am-InGaZnO4, O atom (bonded to 2 Ga and 1 Zn; 2.72 Å from the defect) at an O vacancy (charge 0; the missing O was bonded to 1 In, 2 Ga and 1 Zn; nearest metals Ga at 1.5 Å, Ga at 1.7 Å, Zn at 2.2 Å, In at 2.4 Å and Ga at 3.5 Å) | HSE06 on r2SCAN geometries (remark: such values missed their lab check; a learned potential made the glass) | ¹⁷O NMR quadrupolar coupling parameter C_Q: 6.12 MHz